Formula; Symmetry; Functional; Principal refractive index at 589 nm (27° from b); Principal refractive index at 589 nm (axis inclined 24° to c); RI at 589 nm (vibration direction 23° from a)
K9Y3Si12O32F2; No. 2; r2SCAN shifted to the HSE06 gap; 1.56; 1.56; 1.57